## orthorhombic VW₃S₈ (Pmm2), +1.6% uniaxial strain along [100]
PBE+D3(BJ) results
V/N: 17 Å³/atom

## SrMgTe2 (P4/mmm)
PBEsol results
frequency of the lowest Γ-point optical mode (negative values denote imaginary frequencies): -37.87 cm⁻¹